When Al4Te2SeS (space group Pm, #6) is calculated with PBE+D3(BJ), the directional harmonic mean hole mass ⟨1/m_h*⟩⁻¹ is 0.542 m₀, the Voigt–Reuss–Hill shear modulus is 15.84 GPa, the VRH-averaged elastic modulus E is 40.00 GPa and the VRH Poisson's ratio is 0.263. In experiments on W (Im-3m), the shear modulus is 160 GPa (298 K, annealed), the Young's modulus is 407 GPa (bcc, 293 K), the C11 is 517 GPa (bcc, single crystal) and the C12 is 198 GPa (bcc, single crystal, 298 K). When tungsten is calculated with r2SCAN, the DOS near E_F (about ±0.2 eV) is 0.395 states/eV per atom, the mean magnitude of the group velocity on the Fermi surface is 8.559 10⁵ m/s, the Voigt–Reuss–Hill shear modulus is 161.1 GPa, the VRH-averaged elastic modulus E is 413.8 GPa, the elastic tensor component C11 is 554.5 GPa and the elastic tensor component C12 is 202.5 GPa. When MnCl2 (space group C2/m) (+4.5% shear strain between [010] and [100]) is calculated with rev-vdW-DF2, the maximum local spin moment is 4.400 μ_B, the strain energy is 2.718 meV atom⁻¹ and the tangential stress is 0.870 GPa. We ran r2SCAN on Pb2AlBiO6 (space group Fm-3m, #225) (remark: doubtful) and found that its calculated energy gap is 0.60 eV. When ordered Ge0.25Si0.75 (space group Pmn21, #31) (+1.5% biaxial strain in the (001) plane) is calculated with MACE-MPA-0 (machine-learned potential), the strain energy is 3.590 meV atom⁻¹ and the mean in-plane stress σ_∥ (positive = tensile) is 1.811 GPa. We ran revTPSS on Ba2PbTiO6 (space group Pmm2, #25) (-1.2% uniaxial strain along [100]) and found that its conduction-band effective mass is 0.27 m₀. When CuGeSb2Te5 (space group P3m1, #156) is calculated with PBE, the DOS near E_F (about ±0.2 eV) is 0.461 states/eV per atom. We ran PBEsol on B2 TaRu and found that its DOS near E_F (about ±0.2 eV) is 1.492 states/eV per atom and its mean magnitude of the group velocity on the Fermi surface is 3.483 10⁵ m/s.